Computed values

According to PBEsol, Pb3ZrHfSnO9 (space group Pm) (+0.5% [100] uniaxial strain) has a volume of 14.1 Å³/atom.
According to r2SCAN, Li2VOF5 (space group P3_1) has a net magnetization of 0.00 Bohr magnetons per atom.
According to PBEsol, ZnCo2S4 (space group Fd-3m) has an a-axis lattice constant of 9.496 Å, a density ρ of 4.832 g/cm3, a mean nearest-neighbour (NN) spacing of 2.246 Å, a shortest S–neighbor distance in the first coordination shell of 2.235 Å and a distance from sulfur to the furthest atom in its first coordination sphere of 2.315 Å.
According to revPBE, Pb2HfTiO6 (space group R3m) has a theoretical smallest direct gap of 2.830 eV.
At the PBE level, Mo3WS8 (space group Imm2) shows a directionally averaged hole effective mass (harmonic mean) of 0.674 m₀.
At the PET-OMat-S (machine-learned potential) level, Ge3Sn3N8 (space group C2) shows a K_0 of 125 GPa.
According to PBEsol, ThAu (space group Cmcm) has a volume of 25.1 Å³/atom.
According to r2SCAN, Sc3AlN4 (space group Cmmm) has a theoretical E_g of 0.64 eV.
At the r²SCAN0 level, Ge7Si (space group P3m1) (-1.5% uniaxial strain along [11-20]) shows a theoretical E_g of 1.50 eV.
According to PBE0@PBE, antifluorite potassium hexachlorostannate(IV) (+2% [111] uniaxial strain) has a theoretical E_g of 4.55 eV.
According to PET-OMat-S (machine-learned potential), PtCo2Si6 (space group Immm) has a K_0 of 167 GPa.
According to PBEsol, Ta4CN (space group P31m) ((0001) in-plane biaxial strain of +1%) has a DOS within ~0.4 eV of E_F of 0.337 states/eV per atom, a strain energy of 4.103 meV atom⁻¹ and an average in-plane normal stress (+ tensile, − compressive) of 5.149 GPa.